DFT results

| Crystal | Case | Theory | Remark | Quadrupole coupling C_Q of ⁷¹Ga [MHz] |
|---|---|---|---|---|
| non-crystalline InGaZnO₄ | Ga atom (bonded to 4 O; 3.20 Å from the defect) at an O vacancy holding one H (charge +1; as H on metal; the missing O was bonded to 3 In; nearest metals In at 2.0 Å, In at 2.1 Å, In at 2.3 Å, Zn at 3.1 Å and In at 3.1 Å) | LAK on r2SCAN geometries | such values missed their lab check; a learned potential made the glass | -16.1 |